DFT-PBEsol gives Lu_Na (next to 4 Hg and 4 Na) in HgNa3 (I4/mmm) (1 out of 24) (remark: doubtful) a substitution energy E_sub of 0.37 eV.
r²SCAN+D3(BJ) gives the (100) surface of Be2Cd3S4Te (I-4m2) (5.8 Å film) a theoretical band gap E_g of 0.18 eV.
DFT-PBEsol predicts that Al4ScYN6 (Cm) has a direction-averaged hole mass m_h (harmonic mean) of 1.479 m_e.
optB88-vdW predicts that TaZrTi2Ge4Si4 (C222) has an E_f of -0.30 eV atom⁻¹.
DFT-PBEsol predicts that fluorite-type Ga2Pt(110) surface (Fm-3m) (10.5 Å thick film) has a density of states within about 0.2 eV of the Fermi energy of 0.396 states/eV per atom.
DFT-PBEsol gives Mg_In^{0} in ordered Mg0.5Cd0.5In2O4 (F-43m) (28-site supercell, all Δμ = 0 relative to the elemental phases) an energy of formation of -0.22 eV.
PBEsol+D3 gives ordered Al0.125In0.125Ga0.75N (P1) (remark: doubtful: it includes the strain energy of another functional's geometry) an E_f of -0.82 eV atom⁻¹.
DFT-PBE predicts that TlAgTiMg(110) surface (F-43m) (4.8 Å thick film) has a total DOS at the Fermi energy of 0.767 states/eV per atom.
DFT-PBEsol predicts that scheelite-type ZnCaF4(001) surface (8.2 Å thick film) has an ionization potential (IP) of 8.26 eV.
DFT-PBEsol gives ordered In0.5Ga0.25Al0.25P (Cm) a B_0 of 76 GPa.
GW (G0W0@PBE) gives ordered Al0.25In0.5Ga0.25As (P-42m) a theoretical band gap E_g of 0.88 eV.
WC predicts that ordered Zn0.5Cd0.5O (P-4m2) has a volume of 13.9 Å^3/atom.
SevenNet-0 (machine-learned potential) gives BiNaSSe(11-20) surface (R3m) (8.3 Å thick film) a surface energy γ of 0.30 J m⁻².
DFT (LDA) gives Ge9SnSi2 (Cm) an E_f of 0.02 eV atom⁻¹.
DFT-PBEsol predicts that AlBN2 (Pmc21) has an E_f of -1.14 eV atom⁻¹.
DFT-PBEsol predicts that In_Ti (site 1 of 2) in ordered Hf0.25Ti0.75O2 (C222) (1 out of 9) has a M_tot per cell of 1 Bohr magnetons and a largest local spin magnetic moment μ_spin of 0.416 Bohr magnetons.
DFT-PBEsol predicts that H_i^{0} in ordered Cs0.25Rb0.75H (Pm-3m) (32-site supercell, all Δμ = 0 relative to the elemental phases) has an energy of formation of 0.98 eV.
DFT-PBEsol predicts that CuAl(11-20) surface (R-3m) (4.1 Å thick film) has a surface energy γ of 1.47 J m⁻².
DFT-r2SCAN gives a (010) film of NiCoFe (thickness t ≈ 9 Å (ordered-cell indices), Mn substitution at the outermost Fe sites) a net spin moment of 1.94 Bohr magnetons per atom.
PET-OMAD-S (machine-learned potential) gives KSn2AsBr2 (P-6m2) a volume of 29.9 Å^3/atom.
PET-OMat-S (machine-learned potential) gives WHfN2O2 (Pc) (remark: without LO-TO splitting) a maximum zone-center phonon frequency (no LO-TO splitting) of 831 cm-1.
DFT-HSE06 predicts that Ti2LaKO6 (P4/mmm) has a theoretical largest energy gap near the Fermi level of 3.270 eV and a theoretical ε(lowest unoccupied) − ε(highest occupied) of 3.270 eV.
DFT-PBEsol predicts that ordered Sc0.5In0.25Ga0.25N (I4/mmm) has a volume of 11.3 Å^3/atom.
DFT-PBE predicts that TiMoN2 (P3m1) has a density of states within about 0.4 eV of the Fermi energy of 0.491 states/eV per atom, a spin polarization ratio near the Fermi energy of -3.77 % and a largest local spin magnetic moment μ_spin of 0.234 Bohr magnetons.
DFT-PBE gives the (010) surface of Ba2LaNbO6 (C2/m) (6.1 Å film) an avg. NN distance r_NN of 2.146 Å, an extent of the slab's atomic coordinates along the surface normal of 4.993 Å and a shortest interatomic distance of 1.842 Å.
DFT-r2SCAN predicts that ordered Sc0.5Al0.25Ga0.25N (Cm) has a theoretical band gap E_g of 1.45 eV.
DFT-PBEsol predicts that VTaO5(001) surface (P21/m) (12.4 Å thick film) has an ionization potential (IP) of 5.87 eV.
DFT (LDA) gives V_P^{0} (next to 3 B and 1 Ga) in GaBP2 (R3m) (+1% biaxial strain in the (0001) plane (cubic {111}), 28-atom supercell, referenced to the pure elements) (remark: doubtful: it includes the strain energy of another functional's geometry) an energy of formation of 3.73 eV.
DFT-PBE gives Ni3FeB4(010) surface (Amm2) (7.1 Å thick film) (remark: doubtful: it includes the strain energy of another functional's geometry) a surface energy γ of 2.60 J m⁻².
DFT-PBEsol gives H_i^{0} in Al2Ru (I4/mmm) (aluminum-rich, 27 atoms/cell) an energy of formation of 0.78 eV.
DFT (LDA) gives Al_Si in willemite-II silicon nitride (doped with 4.17% aluminum) a M_tot per cell of 1 Bohr magnetons and a largest local spin magnetic moment μ_spin of 0.082 Bohr magnetons.
DFT-r2SCAN gives ordered Sn0.25Si0.75(100) surface (Pmma) (H-capped slab of thickness 5.9 Å) an electron affinity χ of 3.47 eV.